Simulation summary

Calculations on tetragonal Y$_4$AgAl [P4/mmm] with r²SCAN yield a calculated band gap of 0.0 eV.

With r²SCAN, we obtain for cubic Li$_4$GaF$_7$ [F-43m] a calculated band gap of 7.2 eV.

With HSE06, we obtain for Rb3NdTb2Se6 [C2/m] (remark: 4f levels left out) a calculated band gap of 2.7 eV.

With r²SCAN, we obtain for Au3Zn [Cmce] a calculated band gap of 0.0 eV.

With r²SCAN, we obtain for tetragonal Y$_5$Ag$_2$Sb [I4/mcm] a calculated band gap of 0.0 eV.

With r²SCAN, we obtain for rhombohedral Ca$_2$Pt$_6$SnB [R-3m] a calculated band gap of 0.0 eV.

Calculations on rhombohedral Cs$_2$MgMnF$_6$ [R3m] with HSE06 yield a calculated band gap of 6.1 eV.

Calculations on trigonal PtAlIrO$_6$ [P-31c] with r²SCAN yield a calculated band gap of 0.0 eV.

With HSE06, we obtain for orthorhombic KEuPO$_4$ [Pnma] a calculated band gap of 3.4 eV.

Calculations on monoclinic Ca$_2$Mn(AsO$_4$)$_2$·2H$_2$O [P2$_1$/c] with HSE06 yield a calculated band gap of 4.2 eV.

With HSE06, we obtain for monoclinic NiSn$_2$F$_6$ [C2/c] a calculated band gap of 4.3 eV.

Calculations on CaSiSe3 [P21/c] with HSE06 yield a calculated band gap of 2.8 eV.

Calculations on tetragonal Au$_5$Sb$_3$ [P4/mmm] with r²SCAN yield a calculated band gap of 0.0 eV.

With HSE06, we obtain for tetragonal K$_3$SiF$_7$ [P4/mbm] a calculated band gap of 8.4 eV.

With HSE06, we obtain for La3YSc4O12 [Pm] a calculated band gap of 5.9 eV.

Calculations on orthorhombic RbV$_2$O$_4$(IO$_3$)$_3$ [Ima2] with HSE06 yield a calculated band gap of 2.7 eV.

With r²SCAN, we obtain for Tl2NiNp3O12 [C2/m] a calculated band gap of 0.7 eV.

Calculations on CaMg30ZnO32 [P4/mmm] with HSE06 yield a calculated band gap of 6.0 eV.

Calculations on tetragonal Ca$_2$PdCu$_3$As$_4$ [P-4m2] with r²SCAN yield a calculated band gap of 0.0 eV.

Calculations on rhombohedral BaY$_3$(BO$_3$)$_4$ [R32] with HSE06 yield a calculated band gap of 0.0 eV.

Calculations on monoclinic CsRbAu$_2$ZrTe$_4$ [P2] with HSE06 yield a calculated band gap of 1.8 eV.

Calculations on tetragonal Cu$_2$AuAlS$_4$ [I-42m] with r²SCAN yield a calculated band gap of 0.0 eV.

Calculations on Sr5Zn4 [C2/m] with r²SCAN yield a calculated band gap of 0.0 eV.

With HSE06, we obtain for C14H16FeN2O6 [P21/c] a calculated band gap of 2.6 eV.